Task: estimate the r2SCAN+U result for the (010) surface of HfMoO4 [C2/m] (ending in O over HfMoO2, from the bulk band edges).
Answer: conduction band minimum below the vacuum level 4.97 eV

Q: What does HSE06 give for a chemically disordered alloy of In0.9Sc0.1TaO4 [P2/c]?
A: The calculated band gap including spin-orbit coupling is 5.33 eV, the calculated minimum vertical gap between the valence and conduction bands is 5.64 eV and the calculated bowing constant of the band gap is 0.66 eV.

Q: What does r²SCAN give for the (010) surface of AgInS2 [Pna21] (ending in AgInS2 over AgInS2, from the bulk band edges)?
A: The VBM depth below vacuum is 6.00 eV.

Q: What does r²SCAN give for orthorhombic Na2CuAs (1 0 0) [Cmcm] (top layer Na, then CuAs)?
A: The Na surface-atom displacement along the outward normal, referenced to the slab center is -0.15 Å.

Q: What does r2SCAN with HSE06 band edges give for substitutional erbium on the zirconium site (ErZr) in polar orthorhombic ZrO2 (in the growth regime where the defect forms most readily)?
A: The defect formation energy with E_F halfway between the VBM and CBM is -0.18 eV.

Q: What does HSE06 give for substitutional chlorine on the oxygen site (ClO) in rhombohedral La3YO6 [R-3] (Wyck. 18f, x/a = 0.03, y/b = 0.21, z/c = 0.41)?
A: The (+1/0) donor level above the valence band is 4.87 eV and the (+1/0) donor level below the conduction band is 0.52 eV.

Task: estimate the r2SCAN+rVV10 with HSE06 band edges result for substitutional magnesium on the indium site (MgIn) in CuAu-I ordered In0.5Ga0.5As [P-4m2].
Answer: (0/-1) acceptor level above the valence band 0.02 eV and (0/-1) acceptor level below the conduction band 0.68 eV

Task: estimate the r2SCAN with HSE06 band edges result for antisite rhodium on the strontium sublattice (RhSr) in tetragonal Sr2RhTaO6 [I4/m] (in the growth regime where the defect forms most readily).
Answer: charge-state +1 formation energy (E_F at the VB maximum) 1.36 eV, charge-state 0 formation energy (E_F at the VB maximum) 2.41 eV, charge-state -1 formation energy (E_F at the VB maximum) 4.69 eV, charge-state -2 formation energy (E_F at the VB maximum) 7.34 eV and charge-state -3 formation energy (E_F at the VB maximum) 10.56 eV

Task: estimate the r²SCAN result for the (0001) surface of InP3 [R-3m] (ending in In over 3 P).
Answer: In surface-atom displacement along the outward normal, referenced to the slab center -0.79 Å

Q: What does r2SCAN+rVV10 give for monoclinic SbTeSe3 (0 0 1) [P21/m] (top layer half a layer of Se, then Se and Sb and, on the other side, top layer half a layer of Se, then Te)?
A: The mean surface stress (f_xx + f_yy)/2 (tension positive) is -0.2 N/m.

Q: What does HSE06 give for 1T-HfSe2 (0001) [P-3m1] (top layer Se, then Hf, from the bulk band edges)?
A: The VBM depth below vacuum is 6.06 eV.

Q: What does r²SCAN give for trigonal BiB2O4F (2-1-11) [P32] (top layer O, then BO and, on the other side, top layer O, then O and O)?
A: The averaged surface energy E_surf is 0.67 J m-2, the occupied surface-state energy relative to the VBM is 0.75 eV, the E_CBM − E_SS (lowest unoccupied surface state) is 0.55 eV and the mean surface stress (f_xx + f_yy)/2 (tension positive) is -0.2 N/m.

Task: estimate the r²SCAN result for a neutral vacant silicon site (VSi) in β-ZrSi [Cmcm] (in the silicon-rich limit).
Answer: E_f 2.84 eV

Task: estimate the r2SCAN+rVV10 with HSE06 band edges result for substitutional carbon on the nitrogen site (CN) in monoclinic Zn(N3)2 [P21/c] (Wyck. 4e, frac. coords [0.41, 0.57, 0.82]).
Answer: N_unpaired (q = 0) 1 and N_unpaired (q = -1) 0.00

Q: What does r²SCAN give for hexagonal Zr2N2S (0001) [P63/mmc] (top layer half a layer of S, then Zr, from the bulk band edges)?
A: The VBM depth below vacuum is 6.33 eV.

Task: estimate the r2SCAN with HSE06 band edges result for Se vacancy in Y2Hf2O5Se2 [I4/mmm] (in the growth that favours it most) (remark: further charges may be stable).
Answer: charge-state +2 formation energy (E_F at the VB maximum) -1.87 eV, charge-state +1 formation energy (E_F at the VB maximum) -0.40 eV and charge-state 0 formation energy (E_F at the VB maximum) 1.71 eV

Q: What does r2SCAN with HSE06 band edges give for antisite selenium on the sulfur sublattice (SeS) in monoclinic ordered CuGaSe1.5S0.5 [C2] (in the growth regime where the defect forms most readily)?
A: The defect formation energy with E_F halfway between the VBM and CBM is -0.03 eV.

Task: estimate the r²SCAN result for the (111) surface of B2 ScCu [Pm-3m] (ending in half a plane of Cu over Sc).
Answer: Cu surface-atom displacement along the outward normal, referenced to the slab center -0.43 Å

Task: estimate the HSE06 result for the (0 0 1) face of roquesite (CuInS2) (top layer half a layer of CuIn, then 2 S, from the bulk band edges).
Answer: conduction band minimum below the vacuum level 3.68 eV
As measured, CuInS2 (chalcopyrite, I-42d) has an electron affinity of 4.04 eV.

Q: What does r²SCAN give for tetragonal BaO2 (0 0 1) [I4/mmm] (top layer O, then Ba)?
A: The specific surface energy is 0.34 J m-2.

Q: What does HSE06 give for a substitutional oxygen dopant neighboring a substitutional magnesium dopant (OC–MgC) in cubic C [Fd-3m]?
A: The binding energy of the complex for Mg(C)⁺¹ + O(C)⁺¹ ⇌ (Mg(C)-O(C))⁺² (energy released on pairing) is 4.20 eV, the binding energy of the complex for Mg(C)⁰ + O(C)⁺¹ ⇌ (Mg(C)-O(C))⁺¹ (energy released on pairing) is 5.11 eV, the binding energy of the complex for Mg(C)⁰ + O(C)⁰ ⇌ (Mg(C)-O(C))⁰ (energy released on pairing) is 5.80 eV, the binding energy of the complex for Mg(C)⁻¹ + O(C)⁰ ⇌ (Mg(C)-O(C))⁻¹ (energy released on pairing) is 5.74 eV and the binding energy of the complex for Mg(C)⁻² + O(C)⁰ ⇌ (Mg(C)-O(C))⁻² (energy released on pairing) is 4.72 eV.

Q: What does r2SCAN+rVV10 with HSE06 band edges give for C16H13ClO2S [P-1]?
A: The Fermi-level limit for hole doping measured upward from the top of the valence band is 1.10 eV.

Q: What does HSE06 give for hydrogen in an interstitial position neighboring substitutional titanium on the magnesium site (H(i)–Ti(Mg)) in cubic MgO [Fm-3m]?
A: The binding energy of the complex for E_F at the VBM (energy released on pairing) is -0.71 eV, the binding energy of the complex for E_F at midgap (energy released on pairing) is -0.34 eV, the binding energy of the complex for E_F at the CBM (energy released on pairing) is 0.96 eV and the binding energy of the complex for neutral pair from neutral constituents (energy released on pairing) is 2.37 eV.

Task: estimate the HSE06 result for sodium in an interstitial position neighboring a substitutional gallium dopant (Na(i)–Ga(Si)) in c-Si.
Answer: μ_spin(q = 0) 0 μB

Task: estimate the r2SCAN+rVV10 result for the (010) surface of AuSnF6 [P-1] (ending in F over F and F).
Answer: F surface-atom displacement along the outward normal, referenced to the slab center -0.02 Å

Q: What does r²SCAN give for tetragonal HfRh4Zn2Ga (1 0 1) [P4/mmm] (top layer Rh, then Rh and HfGa)?
A: The work function φ is 4.44 eV.

Task: estimate the HSE06 result for tetragonal Ba2CoSi2O7 (1 0 0) (top layer O, then Ba, from the bulk band edges).
Answer: conduction band minimum below the vacuum level 1.27 eV

Task: estimate the PBE0 result for substitutional nitrogen on the oxygen site neighboring substitutional calcium on the yttrium site (NO–CaY) in cubic Y2O3 [Ia-3] (remark: the host may rearrange around Ca_Y–N_O(+5); Ca_Y–N_O(+5) may not be converged; the host may rearrange around Ca_Y(+1)).
Answer: binding energy of the complex for Ca(Y)⁺¹ + N(O)⁺⁴ ⇌ (Ca(Y)-N(O))⁺⁵ (energy released on pairing) 1.27 eV

Task: estimate the HSE06 result for the (10-10) surface of wurtzite CdS [P63mc] (ending in CdS over CdS, from the bulk band edges).
Answer: conduction band minimum below the vacuum level 4.49 eV
Measurements on CdS (P63mc) find an electron affinity of 4.5 eV.

Task: estimate the HSE06 result for Be vacancy in Be2TeSe [I-42d].
Answer: (0/-1) acceptor level above the valence band 0.58 eV, (0/-1) acceptor level below the conduction band 2.38 eV, (-1/-2) double acceptor level above the valence band 1.19 eV and (-1/-2) double acceptor level below the conduction band 1.76 eV

Q: What does r²SCAN give for orthorhombic Co3Ga2Ge (0 1 0) [Cmmm] (top layer Ga, then Co)?
A: The work function φ is 4.72 eV.

Task: estimate the r²SCAN result for rhombohedral TiNbC2 (10-11) [R-3m] (top layer half a layer of Nb, then C).
Answer: specific surface energy 2.98 J m-2